Computed values

We ran WC on Ta4Nb2AsPC4 (Cm) and found that its density of states within about 0.4 eV of the Fermi level is 0.500 states/eV per atom and its energy of mixing from Ta2NbPC2 and Ta2NbAsC2 in the Pm structure is -0.711 meV/atom. We ran LDA on a sheet of In2SeS (P63mc) (3 layers) (remark: doubtful) and found that its electron affinity is 5.4 eV. When ordered Mg2.5Zn0.5Al (Amm2) is calculated with SevenNet-l3i5 (machine-learned potential), the formation energy is 0.0 eV per atom. When a neutral Si_Ge center (site 7 of 10) in ordered Ge0.625Si0.375 (P1) (supercell size: 32 atoms) is calculated with PBE, the computed widest gap near the Fermi level is 0.285 eV and the computed gap between filled and empty levels is 0.285 eV.